Computed values

tetragonal Fe2RhO6 (space group P42/mnm, No. 136); r2SCAN+U; μ_0M_s 0.89 T; DOS spin polarization at EF 100 %